DFT results

According to r2SCAN+rVV10, cubic Cu2Ge2Se3 (No. 199) has a net magnetic moment μ of 0.00 μB per atom.
According to r2SCAN0, anatase-type ZrO2 (No. 141) has a net magnetic moment μ of 0.00 μB per atom.
At the r2SCAN level, OsAl2 (P6222) shows a net magnetic moment μ of 0.00 μB per atom.
According to r2SCAN+rVV10, orthorhombic ordered GaSb0.75As0.25 (No. 31) has a net magnetic moment μ of 0.00 μB per atom.
According to r2SCAN, tetragonal V6WRu intermetallic (No. 123) (remark: the magnetic order is undecided) has a net magnetic moment μ of 0.00 μB per atom.
According to r2SCAN0, orthorhombic aluminum hafnium oxide (Al2HfO5) (No. 63) has a net magnetic moment μ of 0.00 μB per atom.
At the rev-vdW-DF2 level, triclinic AuSb3I12Br8Cl24 (No. 2) shows a net magnetic moment μ of 0.00 μB per atom.
According to r2SCAN+rVV10, orthorhombic potassium bismuth telluride (K7BiTe2) (No. 71) has a net magnetic moment μ of 0.00 μB per atom.
At the r2SCAN level, TaW6Ir (P4/nmm) shows a net magnetic moment μ of 0.00 μB per atom.
At the r2SCAN+rVV10 level, rhombohedral Sr3Mg2As2Te2 (No. 166) shows a net magnetic moment μ of 0.00 μB per atom.
According to r2SCAN+rVV10, CaMgSi2O6 diopside has a net magnetic moment μ of 0.00 μB per atom.
At the r2SCAN level, hexagonal tungsten rhenium platinum carbide (WRe2Pt2C2) (No. 194) shows a net magnetic moment μ of 0.00 μB per atom.
At the r2SCAN level, MgCr3N4 (P21/m) shows a net magnetic moment μ of 0.00 μB per atom.
According to r2SCAN, rhombohedral indium tantalum fluoride (InTaF6) (No. 148) has a net magnetic moment μ of 0.00 μB per atom.
According to r2SCAN, tetragonal NaIr5Zn2Al2As (No. 129) has a net magnetic moment μ of 0.00 μB per atom.
At the r2SCAN level, tetragonal calcium aluminum vanadium oxide (Ca5Al6V4O24) (No. 98) shows a net magnetic moment μ of 0.00 μB per atom.
According to r2SCAN+rVV10, tetragonal potassium palladium telluride (KPdTe) (No. 129) has a net magnetic moment μ of 0.00 μB per atom.
At the r2SCAN level, trigonal CsMg6Ti11Cd3ZnB30 (No. 157) shows a net magnetic moment μ of 0.00 μB per atom.
At the r2SCAN+rVV10 level, tetragonal rubidium copper tungsten telluride (RbCuWTe4) (No. 82) shows a net magnetic moment μ of 0.00 μB per atom.
According to r2SCAN, hexagonal palladium telluride (Pd5Te) (No. 189) has a net magnetic moment μ of 0.00 μB per atom.
According to r2SCAN, Ba2Y2Sc6In4O3 (I4mm) (remark: the magnetic order is undecided) has a net magnetic moment μ of 0.05 μB per atom.
According to r2SCAN, RuAl2 (Fddd) has a net magnetic moment μ of 0.00 μB per atom.
According to r2SCAN, TiFeGe2 (Pbam) has a net magnetic moment μ of 0.00 μB per atom.
According to r2SCAN+rVV10, tetragonal CsIr4Al3Sn intermetallic (No. 129) has a net magnetic moment μ of 0.00 μB per atom.
According to r2SCAN, telluropalladinite (Pd9Te4) has a net magnetic moment μ of 0.00 μB per atom.
According to r2SCAN, Ni7Cu6AlGe2 (Pmmm) has a net magnetic moment μ of 0.00 μB per atom.
At the r2SCAN level, monoclinic Pd20Sn13 intermetallic (No. 5) shows a net magnetic moment μ of 0.00 μB per atom.
At the r2SCAN level, cubic osmium lead antimonide (Os4PbSb12) (No. 204) shows a net magnetic moment μ of 0.00 μB per atom.
According to r2SCAN, monoclinic cesium tantalum selenide (Cs4Ta7Se14) (No. 6) has a net magnetic moment μ of 0.00 μB per atom.
At the r2SCAN+U level, monoclinic lanthanum gallium chromium oxide (La3Ga2CrO9) (No. 5) shows a net magnetic moment μ of 0.00 μB per atom.
According to r2SCAN, MgW2N4 (Pnnm) has a net magnetic moment μ of 0.00 μB per atom.
At the r2SCAN level, tetragonal Mg3Cu2 intermetallic (No. 136) shows a net magnetic moment μ of 0.00 μB per atom.